DFT results

[DFT (PBEsol)] Cd5ZnS3Se3 in P3m1, neutral Cd vacancy (site 2 of 5), 36-atom cell, from the pure elements (remark: doubtful): formation energy = 3.16 eV
[HSE06 hybrid DFT] MgScAu4Al2 in R-3m, neutral Au vacancy (next to 4 Al, 6 Au, 1 Mg and 3 Sc), 32-atom cell, from the pure elements (remark: doubtful: it includes the strain energy of another functional's geometry): formation energy = 0.89 eV
[vdW-DF2] tetragonal ordered In₀.₅Ga₀.₅BN₂ in I4̄2m, Ga_In×, 72-atom cell, from the pure elements (remark: doubtful: it includes the strain energy of another functional's geometry): formation energy = -3.22 eV
[DFT (PBEsol)] triclinic ordered Sn₀.₄Si₀.₂Ge₀.₄ in P1, v_Si× (next to 3 Ge and 1 Sn), 30-atom cell, from the pure elements: formation energy = 0.63 eV
[MACE-MPA-0 (machine-learned potential)] RbCrCl3 in P-1, neutral Cl interstitial, 30-atom cell, from the pure elements (remark: not the ground state): formation energy = -1.03 eV
[DFT (PBEsol)] Pt3NiCu4 in Amm2, neutral Pt vacancy (next to 5 Cu, 1 Ni and 6 Pt), 32-atom cell, from the pure elements: formation energy = 1.45 eV
[r²SCAN-L] monoclinic ScSbSeTe₂ in C2/m, v_Se× (next to 6 Sc), 30-atom cell, from the pure elements (remark: doubtful: it includes the strain energy of another functional's geometry): formation energy = 4.26 eV
[r²SCAN+D3(BJ)-ATM] tetragonal Y₃AgGa₁₂ in P4/mmm, v_Y× (site 2 of 2), 32-atom cell, from the pure elements (remark: doubtful: it includes the strain energy of another functional's geometry): formation energy = 3.02 eV
[optPBE-vdW] rhombohedral Sc₄Ag₂ZnAl in R3̄m, Al_Sc× (8-fold site), 32-atom cell, from the pure elements (remark: doubtful: it includes the strain energy of another functional's geometry): formation energy = 0.45 eV
[optPBE-vdW] trigonal CsFeS₂O₈ in P3̄, v_O× (2-fold site), 36-atom cell, from the pure elements (remark: not the ground state; doubtful: it includes the strain energy of another functional's geometry): formation energy = 2.55 eV
[HSE06 hybrid DFT] trigonal ScTiIr in P31m, v_Ir× (9-fold site), 27-atom cell, from the pure elements (remark: doubtful: it includes the strain energy of another functional's geometry): formation energy = 4.62 eV
[r2SCAN meta-GGA] tetragonal Ba₂GeBi₅ in I4mm, v_Bi× (12-fold site), 32-atom cell, from the pure elements: formation energy = 0.05 eV
[r²SCAN+SOC] trigonal ordered Zr₀.₇₅Ti₀.₂₅As in P3m1, v_As× (site 1 of 4), 32-atom cell, from the pure elements (remark: doubtful: it includes the strain energy of another functional's geometry): formation energy = 3.76 eV
[PET-OMAD-S (machine-learned potential)] Ag4CuIn in Cm, neutral H interstitial, 36-atom cell, from the pure elements: formation energy = 0.30 eV
[DFT (PBEsol)] orthorhombic ordered Ga₀.₄Al₀.₆P₀.₆Sb₀.₄ in Imm2, Ga_P× (next to 4 Al), 30-atom cell, from the pure elements (remark: doubtful: it relaxed to a cell whose proportions differ from the given one's by over 8%): formation energy = 2.56 eV
[r2SCAN meta-GGA] monoclinic ordered W₀.₂₅Mo₀.₇₅P₁.₅As₀.₅ in Cm, As_Mo× (site 3 of 3), 36-atom cell, from the pure elements: formation energy = 4.08 eV